Calculated properties

O6 Si2 Sn1 [C2/c, No. 15], interstitial phosphorus (P<sub>i</sub>); the study of a defect (r2SCAN, against HSE06's band edges); defect formation energy for a midgap Fermi level, minimized over the allowed atomic chemical potentials 4.70 eV; energy to form the interstitial from its elemental reservoir at a mid-gap Fermi level 2.95 eV